First-principles data

Formula  Symmetry  Method  Remark  Formation enthalpy [eV per atom]
AgScSrTe3  Cmcm  DFT (PBEsol)  -  -1.10
N2S3O2  C2/c  DFT-LDA  doubtful: it includes the strain energy of another functional's geometry  -0.41
GaCo4Sc5  P4/mmm  PET-OMat-S (machine-learned potential)  -  -0.42
CuAg7  C2/m  DFT (PBEsol)  -  0.04